Task: estimate the DD-r2SCAN result for the Ga-vacancy pair (Ga_Al–V_O) in theta-Al2O3 (C2/m, No. 12) (energetically preferred configuration in each charge state) (remark: not checked against measurements).
Answer: relaxation volume (charge -1, Fermi level at the valence band top) 2.4 Å³ and relaxation volume (charge -1, Fermi level at the conduction band bottom) -4.8 Å³